Formula; Space group; System; experiment; Theory; Remark; Result
Li31MnO8SCl15; Cm; -; -; HSE06; -; calculated band gap Eg 4.3 eV
ordered Hg0.2Cd0.8Te; R3m; hydrogen at an interstitial site (H_i); -; the study of a defect (r2SCAN+rVV10, against HSE06's band edges); -; defect formation energy E_f (EF at midgap, most favorable chemical potentials) 1.47 eV
Co9Se6S2; Fm-3m; -; -; r2SCAN; -; volume per atom 16 Å³/atom
Ba3ScNbO6Br; P4/nmm; -; -; r2SCAN+rVV10; -; "G 49 GPa; modulus of elasticity 123 GPa"
Y4Hf4N7; P-3m1; -; -; r2SCAN; -; "mass density 9.34 g cm⁻³; E_hull (compound itself excluded from the hull) 12 meV/atom; cohesion energy 6.87 eV per atom; total density of states (TDOS) at EF 0.24 per eV per atom"
Ti2V3Ru2Cd3; P4/mmm; -; -; r2SCAN; the magnetic order is undecided; "maximum local moment m_max 0.36 μB; μ0M 0.00 T; absolute spin polarisation at the Fermi level 0.00 %; energy of the lowest non-ferromagnetic order relative to the ferromagnetic state -1 meV per magnetic atom"
La3GeTe2; I4/mmm; -; -; r2SCAN; -; "G 30 GPa; modulus of elasticity 77 GPa"
Hf8C2O; C2/m; -; -; r2SCAN; -; volume per atom 17 Å³/atom
Pd3Cu2S; P4132; -; -; r2SCAN; -; volume per atom 15 Å³/atom
Nb3VCo2Ni2Sn4; Cmm2; -; -; r2SCAN; -; net spin moment 0.2 Bohr magnetons per atom
(0001) Ti4Au6N3 surface; R-3m; -; -; r2SCAN; -; surface energy σ 0.9 J m⁻²
Ca3Al2Ge3O12; Ia-3d; -; -; HSE06; -; volume per atom 11 Å³/atom
Rb5CuO3; Immm; -; -; r2SCAN+rVV10; -; "mass density 4.13 g cm⁻³; cohesion energy 2.98 eV per atom"
CsBa6Ru3Os2O18; P-3m1; -; -; PBEsol; -; ΔEf -1.9 eV per atom
Y3IrC; Cmcm; -; -; r2SCAN; -; ΔEf -0.6 eV per atom
La3GdW6O24; P1; -; -; HSEsol; -; "calculated Eg (direct) 5.41 eV; mass density 6.93 g cm⁻³; E_hull (compound itself excluded from the hull) 5 meV/atom"
Ag2MoO4; Fd-3m; -; -; r2SCAN+U+rVV10, with faces that a learned potential relaxed and DFT didn't; -; 5 nm particle formation energy from slabs optimized with a machine learning potential rather than DFT -1.148 eV per atom
Ni6ZnAl; Fm-3m; -; -; r2SCAN; -; "mass density 8.38 g cm⁻³; cohesion energy 4.38 eV per atom; total density of states (TDOS) at EF 0.556 per eV per atom"
AgTa3V2O13; Cm; -; -; r2SCAN+rVV10; -; "mass density 5.58 g cm⁻³; E_hull (compound itself excluded from the hull) 26 meV/atom; cohesion energy 6.62 eV per atom"
alpha-manganese monosulfide; Fm-3m; -; density 4 g/cm³ (α, cubic, 298 K), cohesive energy 773.7 kJ/mol (298 K); r2SCAN; -; "mass density 4.19 g cm⁻³; E_hull (compound itself excluded from the hull) 45 meV/atom; cohesion energy 4.17 eV per atom"
CaO2; C2/c; no spin; CaO2 (CaC2 type, I4/mmm): formation enthalpy -157.5 kcal/mol (298 K); r2SCAN; -; ΔEf -2.2 eV per atom
BaZrO3; I4/mcm; -; BaZrO3 (cubic, Pm-3m): density 6.26 g/cm³ (theoretical (X-ray) density); r2SCAN; -; "mass density 6.18 g cm⁻³; E_hull (compound itself excluded from the hull) -52 meV/atom; cohesion energy 6.85 eV per atom"
Y2GeSe; R-3m; -; -; HSE06; -; ΔEf -1.6 eV per atom
MnGa4Al; I4/mcm; -; -; r2SCAN; -; "mass density 6.02 g cm⁻³; E_hull (compound itself excluded from the hull) 83 meV/atom; cohesion energy 3.07 eV per atom; total density of states (TDOS) at EF 0.41 per eV per atom"